formula & space group & method & result \\
\hline
CaCu5-type LaCo$_5$ & - & r2SCAN & mean Bader basin volume (La) 19.7 Å³; mean Bader basin volume (Co) 13.7 Å³ \\
Li3(NH)(NH2) & Pm & r2SCAN & mean Bader basin volume (Li) 3.3 Å³; mean Bader basin volume (N) 21.1 Å³; mean Bader basin volume (H) 4.3 Å³ \\
K$_2$HgIn$_2$I$_6$ & P-1 & r2SCAN+rVV10 & mean Bader basin volume (K) 23.3 Å³; mean Bader basin volume (Hg) 38.1 Å³; mean Bader basin volume (In) 25.2 Å³; mean Bader basin volume (I) 54.2 Å³ \\
TlCuPSe$_3$ & P2$_1$/c & r2SCAN & mean Bader basin volume (Tl) 32.7 Å³; mean Bader basin volume (Cu) 16.0 Å³; mean Bader basin volume (P) 14.9 Å³; mean Bader basin volume (Se) 30.1 Å³ \\
Ti3FeCo2 & P-3m1 & r2SCAN & mean Bader basin volume (Ti) 9.9 Å³; mean Bader basin volume (Fe) 16.8 Å³; mean Bader basin volume (Co) 16.6 Å³ \\
ScMgZn17 & R3m & r2SCAN & mean Bader basin volume (Sc) 12.9 Å³; mean Bader basin volume (Mg) 7.2 Å³; mean Bader basin volume (Zn) 15.7 Å³ \\
YNb(PO4)2(SO4) & Cc & r2SCAN & mean Bader basin volume (Y) 12.8 Å³; mean Bader basin volume (Nb) 9.2 Å³; mean Bader basin volume (P) 2.8 Å³; mean Bader basin volume (S) 3.4 Å³; mean Bader basin volume (O) 17.0 Å³ \\
Hf$_2$RhGe & P2$_1$/m & r2SCAN & mean Bader basin volume (Hf) 14.5 Å³; mean Bader basin volume (Rh) 22.8 Å³; mean Bader basin volume (Ge) 21.8 Å³ \\
KPdHCl$_6$ & P-1 & r2SCAN+rVV10 & mean Bader basin volume (K) 21.8 Å³; mean Bader basin volume (Pd) 12.6 Å³; mean Bader basin volume (H) 2.3 Å³; mean Bader basin volume (Cl) 27.7 Å³ \\
CsIrTeO$_6$ & Imma & r2SCAN & mean Bader basin volume (Cs) 33.0 Å³; mean Bader basin volume (Ir) 11.2 Å³; mean Bader basin volume (Te) 8.7 Å³; mean Bader basin volume (O) 13.1 Å³ \\
La$_5$Mg$_4$Ag$_4$ & I4/m & r2SCAN & mean Bader basin volume (La) 28.8 Å³; mean Bader basin volume (Mg) 12.7 Å³; mean Bader basin volume (Ag) 39.8 Å³ \\
Hg$_2$BrF & Cm & r2SCAN+rVV10 & mean Bader basin volume (Hg) 27.8 Å³; mean Bader basin volume (Br) 31.8 Å³; mean Bader basin volume (F) 16.5 Å³ \\
Tl$_8$HgO$_4$ & C2/m & r2SCAN+rVV10 & mean Bader basin volume (Tl) 30.2 Å³; mean Bader basin volume (Hg) 38.0 Å³; mean Bader basin volume (O) 13.0 Å³ \\
Li$_2$HgGa$_2$Cl$_6$ & P-1 & r2SCAN+rVV10 & mean Bader basin volume (Li) 4.0 Å³; mean Bader basin volume (Hg) 39.5 Å³; mean Bader basin volume (Ga) 15.9 Å³; mean Bader basin volume (Cl) 33.4 Å³ \\
Ti$_5$Co$_6$Pd & Cmmm & r2SCAN & mean Bader basin volume (Ti) 9.7 Å³; mean Bader basin volume (Co) 15.3 Å³; mean Bader basin volume (Pd) 17.5 Å³ \\
Y$_2$Ir$_5$Zn$_5$ & Pmmm & r2SCAN & mean Bader basin volume (Y) 15.3 Å³; mean Bader basin volume (Ir) 21.4 Å³; mean Bader basin volume (Zn) 12.3 Å³ \\
Cs3OAt & P63/mmc & r2SCAN+rVV10 & mean Bader basin volume (Cs) 39.5 Å³; mean Bader basin volume (O) 17.9 Å³; mean Bader basin volume (At) 65.2 Å³ \\
Na3BiO(OH)4·2H2O & P-1 & r2SCAN+rVV10 & mean Bader basin volume (Na) 7.9 Å³; mean Bader basin volume (Bi) 21.9 Å³; mean Bader basin volume (O) 16.9 Å³; mean Bader basin volume (H) 2.1 Å³ \\
GeV$_2$S$_4$ & C2/m & r2SCAN & mean Bader basin volume (Ge) 15.6 Å³; mean Bader basin volume (V) 9.7 Å³; mean Bader basin volume (S) 23.2 Å³ \\
C$_{18}$H$_{12}$CoN$_2$S$_2$ & P2$_1$/c & r2SCAN+rVV10 & mean Bader basin volume (N) 11.7 Å³; mean Bader basin volume (H) 6.5 Å³; mean Bader basin volume (Co) 10.4 Å³; mean Bader basin volume (C) 10.0 Å³; mean Bader basin volume (S) 24.1 Å³ \\
Ca$_2$Mg$_3$Cu & P6$_3$/mmc & r2SCAN & mean Bader basin volume (Ca) 17.4 Å³; mean Bader basin volume (Mg) 22.6 Å³; mean Bader basin volume (Cu) 47.2 Å³ \\
BaTm2O4 & Pnma & r2SCAN & mean Bader basin volume (Ba) 21.8 Å³; mean Bader basin volume (Tm) 12.4 Å³; mean Bader basin volume (O) 14.4 Å³ \\
Sc$_4$PtGaO & Cmcm & r2SCAN & mean Bader basin volume (Sc) 11.6 Å³; mean Bader basin volume (Pt) 35.7 Å³; mean Bader basin volume (Ga) 32.8 Å³; mean Bader basin volume (O) 11.8 Å³ \\
Bi$_2$MnTiO$_6$ & Pm & r2SCAN+U & mean Bader basin volume (Bi) 20.2 Å³; mean Bader basin volume (Mn) 11.0 Å³; mean Bader basin volume (Ti) 7.6 Å³; mean Bader basin volume (O) 14.3 Å³ \\
Sr$_4$NTe$_2$ & I4/mmm & r2SCAN+rVV10 & mean Bader basin volume (Sr) 21.0 Å³; mean Bader basin volume (N) 20.0 Å³; mean Bader basin volume (Te) 55.9 Å³ \\
Ti$_4$Fe$_2$In$_5$ & P2/m & r2SCAN & mean Bader basin volume (Ti) 11.9 Å³; mean Bader basin volume (Fe) 16.7 Å³; mean Bader basin volume (In) 24.0 Å³ \\
ZnNa$_{2}$B$_{2}$O$_{5}$ & No. 15 & r2SCAN & mean Bader basin volume (Na) 9.0 Å³; mean Bader basin volume (Zn) 11.0 Å³; mean Bader basin volume (B) 1.7 Å³; mean Bader basin volume (O) 17.8 Å³ \\
Sc$_4$Np$_4$O$_{11}$ & Pm & r2SCAN+U & mean Bader basin volume (Sc) 9.2 Å³; mean Bader basin volume (Np) 19.5 Å³; mean Bader basin volume (O) 12.9 Å³ \\
Hf$_3$Zr$_5$N$_8$ & R-3m & r2SCAN & mean Bader basin volume (Hf) 10.9 Å³; mean Bader basin volume (Zr) 11.7 Å³; mean Bader basin volume (N) 12.4 Å³ \\
PdAu$_2$Sn$_2$ & C2/c & r2SCAN & mean Bader basin volume (Pd) 18.9 Å³; mean Bader basin volume (Au) 20.8 Å³; mean Bader basin volume (Sn) 19.6 Å³ \\
NbMoCo & Fddd & r2SCAN & mean Bader basin volume (Nb) 14.6 Å³; mean Bader basin volume (Mo) 16.3 Å³; mean Bader basin volume (Co) 12.9 Å³ \\
MnSn$_2$O$_6$ & P4$_2$/mnm & r2SCAN+U & mean Bader basin volume (Mn) 6.8 Å³; mean Bader basin volume (Sn) 9.8 Å³; mean Bader basin volume (O) 12.3 Å³ \\